Simulation summary

Nb4Sn4BiSb3 (I4mm) by PET-OMat-S (machine-learned potential) (remark: without LO-TO splitting) => highest Γ-point phonon frequency 242 1/cm
Zn4Sr2GeSi3 (P-4m2, tetragonal), (001) biaxial strain, ε = -1% by PET-MAD-S 1.6 (machine-learned potential) => E(ε) − E(0) 1.448 meV per atom, mean biaxial stress (tension positive) -1.211 GPa
Cd5Hg2S4Se3 (R3m, rhombohedral), constrained to the Hg2Zn5S4Se3 lattice by HSE06 => calculated E_g 1.15 eV
SnHg2GeSb3P (P1, triclinic) by PET-MAD-S 1.6 (machine-learned potential) => average volume per atom 30.7 Å³/atom
Fe4Pd3Pt (I4/mmm, tetragonal), non-spin-polarized by rMS-RPBEl => near-Fermi-level density of states (DOS, window half-width ≈ 0.4 eV) 1.893 states/eV per atom
Th4N2Bi2SO (C222, orthorhombic), (100) biaxial strain, ε = +1.5% by SevenNet-l3i5 (machine-learned potential) => average volume per atom 23.7 Å³/atom
Tl2VF4 (I4/mmm, tetragonal), (110) biaxial strain, ε = -3% by PET-OMat-S (machine-learned potential) => average volume per atom 17.7 Å³/atom
ScTiPd (P-62m) by PET-OMat-S (machine-learned potential) => bulk elastic modulus 104 GPa
MoOCl4 (I4, tetragonal) by rev-vdW-DF2 => elastic stiffness constant C33 50.51 GPa, elastic stiffness constant C44 10.00 GPa, Hill-averaged Poisson ratio 0.223
Zn3Hg2S3Te2 (R3m, rhombohedral) by B3LYP => calculated E_g 0.91 eV
FeCuBa2O3S (P4/nmm, tetragonal), -3.6% biaxial (100) strain at constant perpendicular cell length by MACE-MPA-0 (machine-learned potential) => E(ε) − E(0) 29.34 meV per atom, mean biaxial stress (tension positive) -8.535 GPa
B2 CoFe (Pm-3m), +1.6% uniaxial strain along [001], other dimensions held by WC => magnetization M 2.24 Bohr magnetons per atom [experiment: unstrained CoFe (CuZn type, Pm-3m): saturation moment per atom 2.35 μB (0 K, ordered state)]
LaBiAl2O6 (P4/mmm) by PBEsol => average volume per atom 10.7 Å³/atom
Mn3Co (P4/nmm, tetragonal) by HSE06 (remark: doubtful: the cell isn't fully relaxed) => average volume per atom 16.3 Å³/atom
Pd4CuSe (C2/m, monoclinic) by r²SCAN => average volume per atom 14.9 Å³/atom
B5AlN4P2 (R3, rhombohedral) by TASK => average electron effective mass 0.63 m_e
Pd2BaP2 (C2/m, monoclinic), pressurized to 3 GPa by BLYP (remark: doubtful) => near-Fermi-level density of states (DOS, window half-width ≈ 0.2 eV) 0.409 states/eV per atom
NiAg3Cu4 (P2/m) by PBEsol (remark: without LO-TO splitting) => highest Γ-point phonon frequency 249 1/cm
PtCr2WC (P4/mmm, tetragonal) by r²SCAN => enthalpy of formation -0.06 eV atom⁻¹
BiCuCa (P6_3/mmc, hexagonal) by LDA (VWN) => calculated E_g 0.00 eV
CoV (Pm-3m, cubic), +1.5% strain applied along the [111] axis by r2SCAN+SOC => near-Fermi-level density of states (DOS, window half-width ≈ 0.2 eV) 0.533 states/eV per atom, largest atomic spin magnetic moment 1.479 Bohr magnetons, magnitude of the largest atomic orbital magnetic moment 0.039 Bohr magnetons
WSi (P2_13, cubic), +3% strain applied along the [111] axis by rMGGAC => near-Fermi-level density of states (DOS, window half-width ≈ 0.2 eV) 0.544 states/eV per atom
Pt6TaMg (P4/mmm, tetragonal) by PBEsol => bulk elastic modulus 246 GPa
HgPb7Se7Te (P3m1, trigonal) by PBEsol => near-Fermi-level density of states (DOS, window half-width ≈ 0.4 eV) 0.144 states/eV per atom